| compound | case | theory | remark | E_m for migration 10 Å away from the lowest-energy site [eV] |
|---|---|---|---|---|
| additional cobalt atom in the amorphous ZrSiO4 matrix | q = 0, cell-to-cell mean | DD-PBE0 on r2SCAN geometries | not checked against measurements; a learned potential made the glass; charge or spin leaves the guest in some cells | 1.53 |
| additional rhodium atom in the amorphous Ta3N5 matrix | q = +3, cell-to-cell mean | HSE06 on r2SCAN geometries | not checked against measurements; a learned potential made the glass; charge or spin leaves the guest in some cells; a lower path may be missing | 3.03 |
| an extra Ir atom in organosilicate glass (SiCOH) with one methyl group to each Si | charge 0, mean over cells | r2SCAN | not checked against measurements; the glass is a bond-switching model; a saddle is unconfirmed | 2.38 |
| interstitial Hf impurity in hydrogenated silicon nitride dielectric (amorphous SiN:H, [H] = 20 at.%) | q = 0, cell-to-cell mean | r2SCAN+rVV10 on r2SCAN geometries | not checked against measurements; the glass is a bond-switching model; a saddle is unconfirmed; a lower path may be missing; charge or spin leaves the guest in some cells; an electronic state is unsure; the glass settles at the lowest site, which raises the barrier | 6.42 |